Computed values

[r²SCAN] COY3 in #12: crystallographic density Dx = 5.19 g/cm3, energy above the lowest-energy combination of other phases = 50 meV atom⁻¹, E_coh = 6.08 eV per atom, DOS at EF = 0.47 per eV per atom
[r²SCAN+rVV10] MgAlAsSe in R3m: crystallographic density Dx = 3.51 g/cm3, energy above the lowest-energy combination of other phases = 67 meV atom⁻¹, E_coh = 3.80 eV per atom
[r²SCAN] Al4Ga2O9 in #185: crystallographic density Dx = 4.49 g/cm3, energy above the lowest-energy combination of other phases = 113 meV atom⁻¹, E_coh = 5.83 eV per atom
[r²SCAN] AcPb3 in #63: crystallographic density Dx = 10.31 g/cm3, energy above the lowest-energy combination of other phases = 72 meV atom⁻¹, E_coh = 3.44 eV per atom, DOS at EF = 0.41 per eV per atom